First-principles data

According to transition-state theory on rev-vdW-DF2//r2SCAN+rVV10 (no better than guessing on published processes), the initial uptake of MoO2Br2 with no inhibitor on bare Mo(110) vs. methylated amorphous SiO2 standing in for SiOCH, σ(Si-CH3) = 2.8 nm⁻², σ(OH) = 1.4 nm⁻² (precursor pressure of 10 Pa) (remark: this method missed its lab check on sticking probabilities; first steps on ideal surfaces, not a film's selectivity; one patch of a glass that a learned potential made; the slab may have a lower form; this approach missed its lab check on selectivity; uptake on Mo(110) may be too high) has a log10 of the uptake selectivity for Mo(110) over SiOCH (ratio of rates) at 250 °C of 7.4, a log10 of the uptake selectivity for Mo(110) over SiOCH (ratio of rates) at 400 °C of 6.9 and a log10 of the uptake selectivity for Mo(110) over SiOCH (ratio of rates) at 550 °C of 6.5. According to TASK on r2SCAN geometries, heavily doped GaAs (F-43m) with 3.7% substitution of Ga by Sn ([Sn] = 8.1×10²⁰ cm⁻³) (periodic charge-neutral doping, pristine r2SCAN lattice constants, SOC not included) (remark: not checked against measurements; the sampled k-points may miss some valleys) has a Fermi level position above the CBM of 0.684 eV. According to r2SCAN, a Zn atom (bonded to 4 O; 2.37 Å from the defect) at interstitial H (charge -1; as a hydroxyl; nearest metals Zn at 2.4 Å, Ga at 2.4 Å, Zn at 2.4 Å, Zn at 2.7 Å and Zn at 2.7 Å) in amorphous GaZnO_x (Ga/Zn = 1/2) (remark: not checked against measurements; a learned potential made the glass; metals trap two of the electrons, and in HSE06 such forms are almost never as stable as charge +1; without the cell's charged background, about 0.2 eV higher per unit of positive charge; with the core hole its sign may differ) has an initial-state contribution to the Zn 1s binding energy shift from the average over Zn atoms in the defect-free film of -0.03 eV and an initial-state Zn 1s core-level binding energy shift relative to the same atom in the defect-free structure of -0.26 eV. At the optB86b-vdW on r2SCAN geometries level, vacancy-mediated Si diffusion in RuAl (No. 221) (replacing aluminum, with an aluminum-site vacancy as its partner) (remark: the same calculation in r2SCAN missed its lab check; a structure wasn't relaxed in its final electronic state; an upper bound; the vacancy wasn't relaxed in its final electronic state) shows a Q at fixed vacancy concentration of 2.92 eV.